| Crystal | Symmetry | Method | Computed largest spacing between adjacent energy levels near the Fermi level [eV] | Computed E_gap (HOMO-LUMO) [eV] |
|---|---|---|---|---|
| Bi₅SbTe₉ | Cm | HSE06@PBE | 0.496 | 0.496 |